DFT results

| Compound | System | Theory | Shortest bond length from Sn to ammonia [Å] | Longest bond length from Sn to ammonia [Å] | Distance from Sn to the nearest coordinated water oxygen [Å] | Largest Sn–Ow bond distance [Å] |
|---|---|---|---|---|---|---|
| aqueous [Sn(NH3)3(H2O)2]²⁺ | roughly square pyramidal, singlet | B3LYP-D4/C-PCM with no outer waters | 2.311 | 2.375 | 2.794 | 2.808 |